DFT results

1. rhombohedral CaTi₄S₈ (R3̄m), +2% uniaxial strain along [11-20]: PBE lattice parameter a 6.873 Å, c-axis lattice parameter 20.29 Å, density 2.895 g/cm^3, average nearest-neighbour interatomic distance 2.467 Å, minimum first-shell distance around Ca 2.796 Å, largest Ca–ligand distance in the first coordination shell 2.801 Å
2. W3MoSe4Te4 (Cm), -0.8% biaxial strain in the (100) plane: PBE+D3(BJ) lattice parameter a 27.32 Å, unit-cell parameter b 3.354 Å, c-axis lattice parameter 5.805 Å, density 9.410 g/cm^3, average nearest-neighbour interatomic distance 2.591 Å, minimum first-shell distance around Mo 2.536 Å
3. rhombohedral Zn₂SeTe (R3̄m): r2SCAN lattice parameter a 3.879 Å, c-axis lattice parameter 19.43 Å, density 6.636 g/cm^3, average nearest-neighbour interatomic distance 2.728 Å
4. monoclinic LiCo₂GaO₄ (C2/m), +1% biaxial strain in the (001) plane: PBEsol lattice parameter a 11.11 Å, unit-cell parameter b 2.855 Å, c-axis lattice parameter 5.022 Å, density 5.629 g/cm^3, average nearest-neighbour interatomic distance 1.938 Å, minimum first-shell distance around Li 2.023 Å
5. tetragonal Cu₂MnHfF₈ (I4̄): PBE+U lattice parameter a 5.429 Å, c-axis lattice parameter 10.16 Å
6. rhombohedral In₂PAs (R3m), +1.2% biaxial strain in the (0001) plane: PBE lattice parameter a 4.345 Å, c-axis lattice parameter 20.91 Å, density 4.889 g/cm^3, average nearest-neighbour interatomic distance 2.619 Å, minimum first-shell distance around In 2.587 Å, largest In–ligand distance in the first coordination shell 2.677 Å
7. trigonal YAgOS (P3m1): PBEsol lattice parameter a 4.714 Å, c-axis lattice parameter 4.532 Å, density 4.662 g/cm^3, average nearest-neighbour interatomic distance 2.206 Å
8. orthorhombic SnGeSi₂O₈ (Cmm2), +0.8% biaxial strain in the (100) plane: PBEsol lattice parameter a 6.120 Å, unit-cell parameter b 6.326 Å, c-axis lattice parameter 5.820 Å, density 5.535 g/cm^3, average nearest-neighbour interatomic distance 1.825 Å, minimum first-shell distance around Sn 2.023 Å